First-principles data

When tetragonal MgBe15Sn16P32(1 1 0) surface [P-4] is calculated with r²SCAN, the surface energy γ is 1.0 J m⁻².
We ran r²SCAN on FeIr3 [I4/mmm] and found that its ρ_calc is 18.52 g/cm3, its decomposition energy (negative if stable) is 312 meV atom⁻¹, its atomization energy per atom is 6.31 eV/atom and its Fermi-level density of states is 1.05 per eV per atom. Measurements on FeIr3 (chengdeite, Pm-3m) find a density of 19.3 g/cm³ (X-ray density).
We ran r²SCAN on the (120) surface of La3AuO [Pnma] and found that its surface energy γ is 0.9 J m⁻².
When orthorhombic Ag2SeO4 [Fddd] is calculated with the study of doping limits (r2SCAN, against HSE06's band edges), the n-type doping limit (E_CBM − EF) is 0.20 eV.
We ran RPBE on the (100) surface of Ni2Ge [Pnma] (remark: on (100), N next to Ge and Ni, H to Ni) and found that its RPBE energy of NH3 fragments coadsorbed on neighboring sites is 0.38 eV.
When tetragonal CsCeCuTe4 [P4/nmm] is calculated with r2SCAN+rVV10, the ρ_calc is 6.26 g/cm3, the decomposition energy (negative if stable) is 3 meV atom⁻¹, the atomization energy per atom is 3.76 eV/atom and the Fermi-level density of states is 0.33 per eV per atom.
We ran r²SCAN on the (10-1) surface of Sm2C2Te [C2/m] and found that its WF is 3.3 eV.
We ran HSE06 on monoclinic Li2ZrS3 [C2/m] and found that its computed smallest direct band-gap energy Eg,dir is 2.31 eV.
When tetragonal Pd3Zn [I4/mmm] is calculated with r²SCAN, the cell volume per atom is 15 A^3/atom.
When the (114) surface of Cu4Au3Al [Immm] is calculated with r²SCAN, the surface energy γ is 1.2 J m⁻².
We ran HSE06 on cubic MgHg3Se4 [P-43m] and found that its computed smallest direct band-gap energy Eg,dir is 0.77 eV.
When TlNi2S2 [I4/mmm] is calculated with r²SCAN (remark: the magnetic order is undecided), the highest magnetic moment on any atom is 1.02 μB, the μ0M is 0.00 T, the magnitude of the spin polarization at the Fermi level is 0.00 % and the energy of the lowest non-ferromagnetic order relative to the ferromagnetic state is -2 meV per magnetic atom.